## Ag₂CdS₂Se₂Si (space group Fmm2)
DFT (r2SCAN) results
bulk modulus: 58 GPa

## Ni₃Pd₄Ta₂ (space group C2/m)
DFT (r2SCAN) results
ΔHf: -0.3 eV per atom

## Nb5V5Si6 (space group Pm)
DFT (r2SCAN) results
average Bader charge of Nb: 0.76 e
average Bader charge of V: 0.80 e
average Bader charge of Si: -1.30 e

## Na2Co(SO4)2·4H2O (space group P21/c)
r²SCAN+U results
site-projected magnetic moment of Co: 2.65 μ_B

## MgMn₂Zr₃ (space group P4/mmm)
DFT (r2SCAN) results
shear modulus μ: 42.6 GPa
Young's modulus E: 107 GPa
lateral contraction ratio ν: 0.26
density ρ: 5.54 g/cm3
inverse volume compressibility: 73.5 GPa
elastic anisotropy (universal index): 0.91

## Ca₃Ni₄Sn₂ (space group C2/m)
DFT (r2SCAN) results
bulk modulus: 71 GPa

## BrLaRh (space group R3̄m)
r²SCAN+rVV10 results
lightness (L*): 78
colour parameter a*: 2
b*: 7
C* value in CIELAB color space: 7

## Al₃Mg₂Pd₂ (space group C2/m)
DFT (r2SCAN) results
number of electrons in occupied 4d states per Pd atom: 9.4
palladium 4d band centre (filled states only, Fermi level at zero): -4.12 eV
number of electrons in occupied 3p states per Al atom: 2.6
aluminum 3p band centre (filled states only, Fermi level at zero): -3.39 eV

## Mg₂SnY (space group P4/mmm)
DFT (r2SCAN) results
shear modulus μ: 44.0 GPa
Young's modulus E: 105 GPa
lateral contraction ratio ν: 0.19
density ρ: 4.45 g/cm3
inverse volume compressibility: 55.4 GPa
elastic anisotropy (universal index): 0.30

## Fe₄Ni₃Si (space group Immm)
DFT (r2SCAN) results
saturation magnetisation μ_0M_s: 1.67 T
P(EF): -48 %

## C₆H₁₀CdCl₄N₂ (space group P2₁/c)
r²SCAN+rVV10 results
electron effective mass parallel to the layers: 0.87 m₀
density of states effective mass for electrons: 1.2 m₀
conduction band effective density of states Nc at 300 K: 3.3e+19 per cm³
energy separation between the two lowest conduction bands: 0.23 eV
effective mass of a hole (m*h): 1.5 m₀
effective hole mass in the layer plane: 2.0 m₀

## ScMg2Rh (space group Cmcm)
DFT (r2SCAN) results
dip position in the reflection spectrum: 550 nm
reflectance at the local minimum of the reflection spectrum: 48 %

## Ba₂S₆TiU (space group C2/m)
r²SCAN+rVV10 results
saturation magnetisation μ_0M_s: 0.094 T
P(EF): 100 %

## GePtSr (space group P2₁3)
DFT (r2SCAN) results
computed fundamental gap including spin–orbit effects: 0.00 eV

## AgCd₂GaSe₄ (space group Cm)
r²SCAN+rVV10 results
number of electrons in occupied 4d states per Ag atom: 9.8
occupied Ag 4d band centre relative to the VBM: -3.34 eV
number of electrons in occupied 4d states per Cd atom: 10
occupied Cd 4d band centre relative to the VBM: -8.53 eV
number of electrons in occupied 4s states per Ga atom: 1.1
occupied Ga 4s band centre relative to the VBM: -7.68 eV

## CoO₇P₂Zn (space group P1̄)
r²SCAN+U results
electric field gradient Vzz at Zn: 4.88 ×10²¹ V/m²
Zn quadrupolar asymmetry parameter ηQ: 0.70
absolute value of the nuclear quadrupole coupling constant of zinc: 14.4 MHz
highest-frequency Zn NQR line: 4.00 MHz
electric field gradient Vzz at Co: 9.78 ×10²¹ V/m²
Co quadrupolar asymmetry parameter ηQ: 0.23